{"compound": "Sb2Se2S", "space_group": "R-3m", "method": "r²SCAN+rVV10", "calculated offset of the lowest direct gap above the band gap E_g in a free-standing single layer [eV]": 0.20, "depth of the highest occupied state below the vacuum level in an isolated layer [eV]": 5.58, "vacuum level difference across the freestanding monolayer [eV]": 0.00, "calculated band gap increase from bulk to freestanding monolayer [eV]": 0.67, "net magnetic moment per unit area of a freestanding monolayer [μB per nm²]": 0}
{"compound": "merenskyite (PdTe2)", "method": "r²SCAN+rVV10", "calculated offset of the lowest direct gap above the band gap E_g in a free-standing single layer [eV]": 0.57, "depth of the highest occupied state below the vacuum level in an isolated layer [eV]": 4.73, "vacuum level difference across the freestanding monolayer [eV]": 0.00, "calculated band gap increase from bulk to freestanding monolayer [eV]": 0.24, "net magnetic moment per unit area of a freestanding monolayer [μB per nm²]": 0}
{"compound": "SnO (tin oxide)", "space_group": "Iba2", "method": "optB86b-vdW", "calculated offset of the lowest direct gap above the band gap E_g in a free-standing single layer [eV]": 0.19, "depth of the highest occupied state below the vacuum level in an isolated layer [eV]": 5.45, "vacuum level difference across the freestanding monolayer [eV]": 0.00, "calculated band gap increase from bulk to freestanding monolayer [eV]": 1.34, "net magnetic moment per unit area of a freestanding monolayer [μB per nm²]": 0}
{"compound": "SbSeI", "space_group": "C2/m", "method": "r²SCAN+rVV10", "calculated offset of the lowest direct gap above the band gap E_g in a free-standing single layer [eV]": 0.15, "depth of the highest occupied state below the vacuum level in an isolated layer [eV]": 5.91, "vacuum level difference across the freestanding monolayer [eV]": 0.00, "calculated band gap increase from bulk to freestanding monolayer [eV]": 0.31, "net magnetic moment per unit area of a freestanding monolayer [μB per nm²]": 0}
{"compound": "Sb2O2(SO4)", "space_group": "C2", "system": "orbitals: O S Sb", "method": "r²SCAN+D4", "calculated offset of the lowest direct gap above the band gap E_g in a free-standing single layer [eV]": 0.16, "depth of the highest occupied state below the vacuum level in an isolated layer [eV]": 6.60, "vacuum level difference across the freestanding monolayer [eV]": 0.00, "calculated band gap increase from bulk to freestanding monolayer [eV]": 0.64, "net magnetic moment per unit area of a freestanding monolayer [μB per nm²]": 0}
{"compound": "2H-MoSe2", "method": "r²SCAN+D4", "calculated offset of the lowest direct gap above the band gap E_g in a free-standing single layer [eV]": 0.00, "depth of the highest occupied state below the vacuum level in an isolated layer [eV]": 5.55, "vacuum level difference across the freestanding monolayer [eV]": 0.00, "calculated band gap increase from bulk to freestanding monolayer [eV]": 0.56, "net magnetic moment per unit area of a freestanding monolayer [μB per nm²]": 0}
{"compound": "GaSe (gallium selenide)", "space_group": "P-3m1", "method": "r²SCAN+D4", "calculated offset of the lowest direct gap above the band gap E_g in a free-standing single layer [eV]": 0.08, "depth of the highest occupied state below the vacuum level in an isolated layer [eV]": 6.02, "vacuum level difference across the freestanding monolayer [eV]": 0.00, "calculated band gap increase from bulk to freestanding monolayer [eV]": 1.13, "net magnetic moment per unit area of a freestanding monolayer [μB per nm²]": 0}
{"compound": "Sn2SeI2", "space_group": "R-3m", "method": "rev-vdW-DF2", "calculated offset of the lowest direct gap above the band gap E_g in a free-standing single layer [eV]": 0.00, "depth of the highest occupied state below the vacuum level in an isolated layer [eV]": 5.56, "vacuum level difference across the freestanding monolayer [eV]": 0.00, "calculated band gap increase from bulk to freestanding monolayer [eV]": 0.38, "net magnetic moment per unit area of a freestanding monolayer [μB per nm²]": 0}
{"compound": "Tl2IBr", "space_group": "Pmma", "method": "r²SCAN+rVV10", "calculated offset of the lowest direct gap above the band gap E_g in a free-standing single layer [eV]": 0.09, "depth of the highest occupied state below the vacuum level in an isolated layer [eV]": 5.06, "vacuum level difference across the freestanding monolayer [eV]": 0.00, "calculated band gap increase from bulk to freestanding monolayer [eV]": 0.21, "net magnetic moment per unit area of a freestanding monolayer [μB per nm²]": 0}
{"compound": "Ti2N2IBr", "space_group": "Pmm2", "method": "r²SCAN+D4", "calculated offset of the lowest direct gap above the band gap E_g in a free-standing single layer [eV]": 0.00, "depth of the highest occupied state below the vacuum level in an isolated layer [eV]": 5.73, "vacuum level difference across the freestanding monolayer [eV]": 0.61, "calculated band gap increase from bulk to freestanding monolayer [eV]": 0.07, "net magnetic moment per unit area of a freestanding monolayer [μB per nm²]": 0}